Relaxed structures from a DFT study of OH adsorbed on α-quartz SiO2(0001) with 9.7 F per nm²

They can include metastable forms and reference structures, such as a clean host or a free molecule. Learned potentials proposed many of the starting structures, and made any amorphous part.

A slab (F14H15O71Si35, net moment 1 μB), relaxed in r2SCAN+rVV10 with the first 56 atoms held:
135
Lattice="12.8783 0 0 -6.4392 11.153 0 0 0 27" pbc="T T F"
O 4.898 0.035 5
H 0.004 0.703 5.009
O 0.299 1.628 5
H 8.283 2.296 5.009
O 8.578 3.221 5
H 3.683 3.89 5.009
O 3.978 4.815 5
H -0.916 5.483 5.009
O -0.621 6.408 5
H 7.363 7.076 5.009
O 7.658 8.001 5
H 2.764 8.669 5.009
O 3.058 9.595 5
H -1.836 10.263 5.009
H 6.634 0.006 5.192
H 2.035 1.599 5.192
H 10.314 3.192 5.192
H 5.714 4.786 5.192
H 1.115 6.379 5.192
H -3.485 7.972 5.192
H 4.794 9.565 5.192
O 7.541 0.274 5.441
O 2.942 1.867 5.441
O -1.658 3.46 5.441
O 6.621 5.053 5.441
O 2.022 6.647 5.441
O -2.578 8.24 5.441
O 5.701 9.833 5.441
Si 4.106 0.968 6.098
Si -0.493 2.562 6.098
Si 7.786 4.155 6.098
Si 3.187 5.748 6.098
Si -1.413 7.341 6.098
Si 6.866 8.935 6.098
Si 2.267 10.528 6.098
O 9.677 0.513 6.697
O 5.077 2.107 6.697
O 0.478 3.7 6.697
O 8.757 5.293 6.697
O 4.157 6.887 6.697
O -0.442 8.48 6.697
O -5.042 10.073 6.697
O -0.869 1.538 7.291
O 7.41 3.131 7.291
O 2.81 4.724 7.291
O -1.789 6.317 7.291
O 6.49 7.911 7.291
O 1.891 9.504 7.291
O -2.709 11.097 7.291
Si 10.744 0.739 7.89
Si 6.144 2.333 7.89
Si 1.545 3.926 7.89
Si -3.054 5.519 7.89
Si 5.224 7.113 7.89
Si 0.625 8.706 7.89
Si -3.974 10.299 7.89
O 6.643 0.923 8.489
O 2.032 2.51 8.485
O 10.306 4.103 8.488
O 5.721 5.707 8.507
O 1.126 7.298 8.498
O -3.476 8.89 8.49
O 4.81 10.486 8.496
O 10.039 1.572 9.084
O 5.443 3.176 9.078
O 0.847 4.763 9.085
O 9.134 6.36 9.086
O 4.538 7.956 9.091
O -0.083 9.543 9.079
O -4.692 11.13 9.077
Si 1.686 1.472 9.676
Si 9.973 3.067 9.683
Si 5.4 4.661 9.702
Si 0.794 6.256 9.689
Si -3.789 7.854 9.69
Si 4.498 9.45 9.697
Si -0.13 11.038 9.683
O 4.829 0.155 10.272
O 0.214 1.748 10.277
O 8.505 3.319 10.301
O 3.931 4.936 10.31
O -0.67 6.52 10.306
O 7.63 8.115 10.322
O 3.036 9.709 10.323
O 7.404 0.06 10.853
O 2.753 1.656 10.869
O -1.82 3.276 10.863
O 6.479 4.852 10.892
O 1.876 6.439 10.879
O -2.693 8.063 10.86
O 5.598 9.649 10.87
Si 4.123 1.025 11.451
Si -0.501 2.579 11.465
Si 7.809 4.167 11.491
Si 3.192 5.749 11.491
Si -1.389 7.359 11.488
Si 6.907 8.949 11.502
Si 2.28 10.542 11.486
O 5.202 2.203 11.794
O 0.486 3.723 12.043
O 8.806 5.336 12.009
O 9.691 0.537 12.077
O 4.158 6.891 12.102
O -0.396 8.487 12.077
O -4.978 10.068 12.11
O 3.765 0.08 12.707
O -0.867 1.59 12.687
O 2.827 4.728 12.701
O -1.774 6.37 12.703
O 6.496 7.936 12.697
O 1.91 9.55 12.704
O 7.534 3.228 12.763
Si 10.803 0.691 13.232
Si 1.566 3.874 13.225
Si -3.002 5.475 13.207
Si 5.271 7.071 13.247
Si 0.705 8.645 13.242
Si -3.849 10.283 13.244
F 10.431 4.066 13.633
F 1.283 7.237 13.644
F -3.226 8.892 13.638
F 4.934 10.435 13.64
F 6.851 0.873 13.682
F 2.091 2.465 13.676
H 4.806 3.65 13.729
F 5.796 5.64 13.684
Si 6.695 2.425 13.859
O 5.09 2.753 13.95
F 10.155 1.322 14.506
F 0.916 4.552 14.473
F 9.19 6.107 14.462
F 4.642 7.711 14.524
F 0.056 9.263 14.521
F -4.507 10.879 14.53
F 7.313 2.778 15.257

A slab (F14H15O71Si35, net moment 1 μB), relaxed in r2SCAN+rVV10 with the first 56 atoms held:
135
Lattice="12.8783 0 0 -6.4392 11.153 0 0 0 27" pbc="T T F"
O 4.898 0.035 5
H 0.004 0.703 5.009
O 0.299 1.628 5
H 8.283 2.296 5.009
O 8.578 3.221 5
H 3.683 3.89 5.009
O 3.978 4.815 5
H -0.916 5.483 5.009
O -0.621 6.408 5
H 7.363 7.076 5.009
O 7.658 8.001 5
H 2.764 8.669 5.009
O 3.058 9.595 5
H -1.836 10.263 5.009
H 6.634 0.006 5.192
H 2.035 1.599 5.192
H 10.314 3.192 5.192
H 5.714 4.786 5.192
H 1.115 6.379 5.192
H -3.485 7.972 5.192
H 4.794 9.565 5.192
O 7.541 0.274 5.441
O 2.942 1.867 5.441
O -1.658 3.46 5.441
O 6.621 5.053 5.441
O 2.022 6.647 5.441
O -2.578 8.24 5.441
O 5.701 9.833 5.441
Si 4.106 0.968 6.098
Si -0.493 2.562 6.098
Si 7.786 4.155 6.098
Si 3.187 5.748 6.098
Si -1.413 7.341 6.098
Si 6.866 8.935 6.098
Si 2.267 10.528 6.098
O 9.677 0.513 6.697
O 5.077 2.107 6.697
O 0.478 3.7 6.697
O 8.757 5.293 6.697
O 4.157 6.887 6.697
O -0.442 8.48 6.697
O -5.042 10.073 6.697
O -0.869 1.538 7.291
O 7.41 3.131 7.291
O 2.81 4.724 7.291
O -1.789 6.317 7.291
O 6.49 7.911 7.291
O 1.891 9.504 7.291
O -2.709 11.097 7.291
Si 10.744 0.739 7.89
Si 6.144 2.333 7.89
Si 1.545 3.926 7.89
Si -3.054 5.519 7.89
Si 5.224 7.113 7.89
Si 0.625 8.706 7.89
Si -3.974 10.299 7.89
O 6.653 0.924 8.487
O 2.034 2.509 8.48
O 10.32 4.108 8.494
O 5.718 5.699 8.489
O 1.116 7.296 8.498
O -3.479 8.888 8.491
O 4.798 10.482 8.493
O 10.046 1.576 9.087
O 5.444 3.166 9.088
O 0.853 4.76 9.09
O 9.122 6.354 9.083
O 4.533 7.952 9.089
O -0.074 9.545 9.085
O -4.677 11.134 9.082
Si 1.699 1.475 9.676
Si 9.995 3.07 9.69
Si 5.393 4.664 9.686
Si 0.795 6.253 9.691
Si -3.816 7.85 9.686
Si 4.496 9.447 9.699
Si -0.121 11.041 9.681
O 4.851 0.174 10.284
O 0.234 1.74 10.289
O 8.529 3.331 10.308
O 3.927 4.932 10.302
O -0.674 6.5 10.306
O 7.6 8.108 10.302
O 3.028 9.708 10.324
O 7.401 0.07 10.869
O 2.789 1.687 10.852
O -1.796 3.263 10.871
O 6.48 4.847 10.869
O 1.878 6.451 10.876
O -2.718 8.031 10.859
O 5.59 9.652 10.866
Si 4.088 0.968 11.464
Si -0.49 2.549 11.488
Si 7.782 4.136 11.495
Si 3.194 5.748 11.491
Si -1.423 7.318 11.481
Si 6.908 8.959 11.502
Si 2.276 10.53 11.493
O 9.669 0.515 12.118
O 5.041 2.087 12.126
O 0.497 3.671 12.098
O 8.754 5.26 12.125
O 4.163 6.884 12.097
O -0.441 8.454 12.086
O -4.97 10.059 12.089
O -2.755 11.05 12.607
O -0.87 1.535 12.682
O 7.388 3.109 12.677
O 2.812 4.737 12.687
O -1.801 6.323 12.693
O 6.488 7.939 12.686
O 1.875 9.522 12.696
Si 1.623 3.82 13.24
Si 5.295 7.036 13.236
Si 0.677 8.615 13.225
Si 10.81 0.643 13.251
Si 6.174 2.245 13.257
Si -2.988 5.406 13.255
Si -3.938 10.219 13.379
F 2.211 2.414 13.631
F 10.48 3.995 13.626
F 5.863 5.619 13.624
F 4.911 10.372 13.635
F 6.714 0.823 13.672
F 1.235 7.225 13.692
F -3.548 8.705 13.668
F -4.93 10.858 14.424
F 10.2 1.273 14.545
F 5.571 2.898 14.54
F 0.993 4.437 14.53
F 4.66 7.643 14.53
F -0.009 9.267 14.491
F 9.287 6.005 14.564
H -1.714 10.188 14.688
O -2.52 10.742 14.746

A slab (F14H15O71Si35, net moment 1 μB), relaxed in r2SCAN+rVV10 with the first 56 atoms held:
135
Lattice="12.8783 0 0 -6.4392 11.153 0 0 0 27" pbc="T T F"
O 4.898 0.035 5
H 0.004 0.703 5.009
O 0.299 1.628 5
H 8.283 2.296 5.009
O 8.578 3.221 5
H 3.683 3.89 5.009
O 3.978 4.815 5
H -0.916 5.483 5.009
O -0.621 6.408 5
H 7.363 7.076 5.009
O 7.658 8.001 5
H 2.764 8.669 5.009
O 3.058 9.595 5
H -1.836 10.263 5.009
H 6.634 0.006 5.192
H 2.035 1.599 5.192
H 10.314 3.192 5.192
H 5.714 4.786 5.192
H 1.115 6.379 5.192
H -3.485 7.972 5.192
H 4.794 9.565 5.192
O 7.541 0.274 5.441
O 2.942 1.867 5.441
O -1.658 3.46 5.441
O 6.621 5.053 5.441
O 2.022 6.647 5.441
O -2.578 8.24 5.441
O 5.701 9.833 5.441
Si 4.106 0.968 6.098
Si -0.493 2.562 6.098
Si 7.786 4.155 6.098
Si 3.187 5.748 6.098
Si -1.413 7.341 6.098
Si 6.866 8.935 6.098
Si 2.267 10.528 6.098
O 9.677 0.513 6.697
O 5.077 2.107 6.697
O 0.478 3.7 6.697
O 8.757 5.293 6.697
O 4.157 6.887 6.697
O -0.442 8.48 6.697
O -5.042 10.073 6.697
O -0.869 1.538 7.291
O 7.41 3.131 7.291
O 2.81 4.724 7.291
O -1.789 6.317 7.291
O 6.49 7.911 7.291
O 1.891 9.504 7.291
O -2.709 11.097 7.291
Si 10.744 0.739 7.89
Si 6.144 2.333 7.89
Si 1.545 3.926 7.89
Si -3.054 5.519 7.89
Si 5.224 7.113 7.89
Si 0.625 8.706 7.89
Si -3.974 10.299 7.89
O 6.64 0.92 8.489
O 2.043 2.515 8.492
O 10.316 4.107 8.492
O 5.721 5.703 8.494
O 1.124 7.294 8.485
O -3.481 8.888 8.495
O 4.8 10.48 8.487
O 10.046 1.575 9.087
O 5.45 3.168 9.087
O 0.843 4.762 9.083
O 9.126 6.356 9.087
O 4.524 7.95 9.083
O -0.071 9.541 9.088
O -4.674 11.135 9.084
Si 1.714 1.477 9.686
Si 9.993 3.07 9.688
Si 5.391 4.664 9.689
Si 0.799 6.258 9.682
Si -3.809 7.851 9.691
Si 4.471 9.444 9.684
Si -0.124 11.037 9.687
O 4.848 0.147 10.3
O 0.248 1.744 10.298
O 8.529 3.334 10.311
O 3.92 4.916 10.294
O -0.669 6.529 10.292
O 7.608 8.117 10.314
O 3.005 9.711 10.298
O 7.403 0.079 10.867
O 2.801 1.662 10.869
O -1.794 3.268 10.865
O 6.478 4.854 10.872
O 1.885 6.449 10.861
O -2.718 8.04 10.871
O 5.56 9.645 10.861
Si 4.107 0.953 11.491
Si -0.485 2.562 11.486
Si 7.783 4.146 11.494
Si 3.199 5.748 11.482
Si -1.402 7.341 11.481
Si 6.858 8.932 11.495
Si 2.273 10.527 11.488
O 9.689 0.505 12.096
O 5.08 2.084 12.106
O 0.491 3.695 12.091
O 8.761 5.275 12.115
O 4.187 6.874 12.063
O -0.433 8.472 12.099
O -5.049 10.061 12.116
O -0.867 1.553 12.684
O 7.399 3.14 12.694
O 2.813 4.744 12.684
O -1.778 6.318 12.674
O 6.461 7.918 12.682
O 1.892 9.515 12.684
O -2.712 11.085 12.679
Si 10.813 0.65 13.241
Si 1.613 3.843 13.238
Si -2.962 5.402 13.224
Si 0.694 8.614 13.243
Si 6.202 2.235 13.251
Si 5.238 7.066 13.282
Si -3.924 10.212 13.258
F 6.778 0.825 13.644
F 2.182 2.431 13.633
F 10.482 3.993 13.622
F 1.257 7.198 13.631
F 4.949 10.394 13.633
F 5.763 5.649 13.725
F -3.363 8.793 13.659
F 4.45 7.737 14.45
F 10.185 1.276 14.527
F 5.579 2.859 14.539
F 0.979 4.465 14.523
F 9.317 6.02 14.542
F 0.068 9.236 14.531
F -4.52 10.871 14.539
H 7.916 7.297 15.142
O 7.119 7.86 15.141
